{"formula": "low quartz (O2Si)", "case": "Sn_Si–O_i pair, charge +2, spin 1, about C1 symmetry, nucleus: O with 2 Si at 1.61 to 1.62 Å, 2.59 Å from the atom with the most spin", "xc": "hybrid DFT (HSE06)", "¹⁷O A_iso [MHz]": -0.89, "anisotropic part b of the ¹⁷O hyperfine interaction (A∥ = a_iso + 2b) [MHz]": -1.22, "¹⁷O NQCC [MHz]": -5.45, "asymmetry of the EFG tensor": 0.14, "net spin within the atom's Voronoi cell [electrons]": 0.010, "l = 1 component of the spin population in the atom's PAW sphere [electrons]": 0.008}
{"formula": "monoclinic HfO2", "sg": "#14", "case": "Al_Hf–V_O pair, charge +2, spin 1/2, on the O site with 3 Hf at a mean 2.08 Å, about C1 symmetry, nucleus: O with 1 Al at 1.85 Å and 2 Hf at 2.08 to 2.18 Å, 2.39 Å from the atom with the most spin", "xc": "r2SCAN on HSE06 geometries", "remark": "in a test radical the isotropic part was over 25% off the all-electron value", "¹⁷O A_iso [MHz]": -38.1, "anisotropic part b of the ¹⁷O hyperfine interaction (A∥ = a_iso + 2b) [MHz]": -23.1}
{"formula": "sapphire (Al2O3)", "case": "Zr_Al defect, charge -1, spin 1, about C3 symmetry, nucleus: O with 4 Al at 1.86 to 2.00 Å, 3.27 Å from the atom with the most spin, mean of 3 alike", "xc": "PBEsol on HSE06 geometries", "¹⁷O A_iso [MHz]": -3.77, "anisotropic part b of the ¹⁷O hyperfine interaction (A∥ = a_iso + 2b) [MHz]": -0.39, "¹⁷O NQCC [MHz]": 1.95, "net spin within the atom's Voronoi cell [electrons]": 0.011}